Computed values

compound & system & method & remark & Ni 2p3/2 core-level shift with respect to the substrate line [eV] \\
\hline
pristine (010) facet of Pnma NiSi (smallest lattice constant b) & surface Ni atom (bonded to 4 Si, and to Cl of the adsorbate; 0.2 Å above the adsorbate-free surface's top heavy atom) beside intact adsorbed SiMe2Cl2, coverage = 0.89/nm2 & PBEsol ΔSCF on r2SCAN+rVV10 geometries & its lab check passed, but had no case like this; the thin slab distorts; the surface is metastable, as it has a lower form; at best metastable, as a reacted form is lower & -0.83 \\